* AlBaGaTe4 in P4/nbm, Si atom occupying an Al lattice site (SiAl): r²SCAN+rVV10 with HSE06 band edges number of singly occupied orbitals in the +1 charge state 0.00, number of singly occupied orbitals in the 0 charge state 1
* Cu2Hg0.5Mn0.5SnS4 in I-42m, random alloy: r²SCAN formation energy per atom -0.49 eV/atom
* Ga3Pt2 in P-3m1, (01-11) surface plane, terminated by Ga over Pt: r²SCAN workfunction 4.47 eV
* rhombohedral CuS4Ti2, (10-11) surface plane, terminated by Ti over Ti and 2 S: r²SCAN workfunction 3.79 eV
* Tl2Cu(SeO4)2·6H2O in P21/c, (010) surface, ending in O over H, from the bulk band edges: HSE06 CBM depth below vacuum 3.25 eV
* Zn4V2O9 in P21, V vacancy, site 2a at 0.14 0.17 0.0: r²SCAN with HSE06 band edges (remark: further charges may be stable) (2−/4−) defect level above the top of the valence band 2.34 eV, (2−/4−) defect level below the bottom of the conduction band 1.65 eV, (4−/5−) defect level above the top of the valence band 2.62 eV, (4−/5−) defect level below the bottom of the conduction band 1.38 eV
* tin(IV) iodate in P-1, H at an interstitial site (H_i): r²SCAN+rVV10 with HSE06 band edges (remark: further charges may be stable) (1+/1−) defect level above the top of the valence band 2.78 eV, (1+/1−) defect level below the bottom of the conduction band 1.43 eV
* Sr3P4 in Fdd2, P vacancy, site 16b at 0.09 0.17 0.99, in the growth that favours it most: r²SCAN+rVV10 with HSE06 band edges (remark: further charges may be stable) defect formation energy with EF halfway between the VBM and CBM 0.91 eV
* Ti2RhIrAs2 in Pm, interstitial H: r²SCAN with HSE06 band edges (1+/1−) defect level above the top of the valence band 1.08 eV, (1+/1−) defect level below the bottom of the conduction band 0.65 eV
* ordered InAs0.5P0.5 in P-4m2, (1 1 2) surface plane, terminated by In2AsP over In2AsP: r²SCAN+rVV10 E_surf 0.76 J/m2
* Mn0.75Sc0.25IrSi in Pnma, random alloy: r²SCAN atomic volume 14.7 Å³ per atom
* Ta2NiS6 in C2/m: r²SCAN+rVV10 theoretical band gap Eg 0.00 eV
* iridium trifluoride in C2/m: r²SCAN+rVV10 exfoliation energy 17.2 meV Å⁻², E_exf per atom 54 meV per atom, exfoliation energy E_exf referenced to a more stable stacking sequence 19.2 meV Å⁻²
* Ba3N8O6P6 in P-3, Mn atom occupying a Ba lattice site (MnBa), 2d site at (1/3, 2/3, 0.11): HSE06 (0/1−) defect level above the top of the valence band 4.46 eV, (0/1−) defect level below the bottom of the conduction band 1.57 eV, (1−/2−) defect level above the top of the valence band 5.55 eV, (1−/2−) defect level below the bottom of the conduction band 0.47 eV
* CaGaSn in P63/mmc, (10-10) surface, ending in 0.5 Ca (out of 2 Ca) over Ga (out of GaSn), Sn (out of GaSn), 1.5 Ca (out of 2 Ca) and GaSn: r²SCAN mean of the two principal surface stresses (tension positive) 1.0 N/m
* Nb9O25W in C2, (0 0 1) surface plane, terminated by half a layer of O over Nb, O, half a layer of O and Nb and, on the other side, terminated by half a layer of O over half a layer of O and W: r²SCAN+U γ_avg 1.11 J/m2, average of the principal surface stresses (mean of both faces, tension positive) 2.0 N/m